Computed values

compound  space group  case  theory  remark  isotropic ²⁹Si hyperfine coupling a [MHz]  axial ²⁹Si hyperfine coupling b (A∥ = a + 2b) [MHz]
4H-SiC  P63mc  Mg on Si's site next to P on Si's site, 4H polytype, charge +1, spin 1, on the quasi-cubic site of Si and the quasi-cubic site of Si, about C1 symmetry, nucleus: Si with 4 C at 1.85 to 1.88 Å, 1.85 Å from the atom with the most spin  HSE06 hybrid DFT  the isotropic part lacks core polarization  16.1  -0.45
silicon-I  -  complex formed by a substitutional tellurium atom and a substitutional selenium atom, charge +1, spin 1/2, about C3v symmetry, nucleus: Si with 4 Si at 2.36 Å, 5.81 Å from the atom with the most spin, mean of 6 alike  r²SCAN on HSE06 geometries  probably depends on the cell's size; sensitive to the k-mesh; the isotropic part lacks core polarization  -16.1  -0.47